Formula; Functional; Remark; Dissociation energy at 0 K [eV]
gas-phase dissociation HfMeF⁻ → HfMe⁻ + F; ωB97M-V//ωB97X-D3(BJ); not checked against measurements; 7.34
gas-phase dissociation SiF4(NHMe2)⁺ (in loosely held pieces) → SiF3(NHMe2)⁺ + F; ωB97M-V//ωB97X-D3(BJ); not checked against measurements; 3.28
breakup of the loosely bound anionic complex CHF2Br⁻ into free F⁻ and neutral CHFBr in vacuum; ωB97M-V//ωB97X-D3(BJ); not checked against measurements; 2.53
gas-phase dissociation HfCp2(OH)2⁻ → HfCp(OH)2⁻ + Cp; ωB97M-V//ωB97X-D3(BJ); "not checked against measurements; more diffuse functions might bind the anion more; the ion is at best metastable"; 3.16